Calculated properties

* bare Ru(0001), reaction Hf(MeCp)2Me(OMe) → C14H19HfO* + H* (by C-H scission; Hf(MeCp)2Me(OMe) = methoxo(methyl)bis(methylcyclopentadienyl)hafnium) at a full inhibitor layer of pyridine (bound by pyridine → pyridine*; 2.5 per nm²), 1.57 nm² cell: r2SCAN+rVV10 (remark: the inhibitors move aside, over an unknown barrier) Bader charge of the reacting Ru atom at the transition state 0.09 e, Bader charge of the reacting C atom at the transition state 0.41 e, Bader charge of the reacting H atom at the transition state -0.06 e